DFT results

| Crystal | Symmetry | Functional | Volume per atom [Å^3/atom] |
|---|---|---|---|
| GaMoO3 | C2/c | r2SCAN+U | 13 |